Computed values

TaHfC [P3m1, #156] was studied in DFT (r2SCAN), where its enthalpy of formation equals -0.7 eV atom⁻¹.
GaAlF6 [R-3] was studied in DFT (r2SCAN), where its bulk modulus K equals 44 GPa.